Calculations on ScGaCO [R3m, rhombohedral] with DD-RSH-CAM yield a bandgap calculated with the DD-RSH-CAM functional of 2.08 eV.
With r2SCAN+rVV10, we obtain for intermetallic LaPt [Pmma, orthorhombic] an average volume per atom of 24 A^3/atom.
With r2SCAN+rVV10, we obtain for CsPt5GaSb2 [P4/mmm] a density of 11.96 g cm⁻³, an E_coh of 4.97 eV per atom and a Fermi-level density of states of 0.23 per eV per atom.
With VASP (PBEsol), we obtain for SiC (polytype 4H, dopant Ga, dopant concentration 10^20/cm³, growth temp. 1400 °C, anion share 1) a log10 of the free hole concentration p in cm⁻³ of 19.40, a common logarithm of the compensating charge per cubic centimetre of 16.18 and a chemical-potential supersaturation of 0.862 eV.
Calculations on the (11-20) facet of thorium nickel hydride ThNi2H2 [P6/mmm, hexagonal] (no spin) with r2SCAN+rVV10 yield a work function Φ of 3.7 eV.
With r2SCAN, we obtain for the barium aluminum hafnium oxide Ba5Al4HfO13 [P63/mmc, hexagonal] a density of 6.02 g cm⁻³ and an E_coh of 6.22 eV per atom.
Calculations on delafossite YCuO2 [R-3m, rhombohedral] (gap: HSE06, wavelength: 589, thickness: 500) with r2SCAN with independent particles and HSE06's gap yield a difference in optical absorption threshold between polarizations of 0.01 eV, an abs. coeff. (589 nm) of 0.00 per μm, an ion-clamped dielectric constant within the independent-particle approximation (IPA) of 4.21 and a ν_d of 16.8.
With r2SCAN+rVV10, we obtain for the zirconium aluminum antimonide ZrAlSb [P4/nmm, tetragonal] a density of 6.07 g cm⁻³, an energy relative to competing phases of 188 meV/atom, an E_coh of 4.63 eV per atom and a Fermi-level density of states of 0.59 per eV per atom.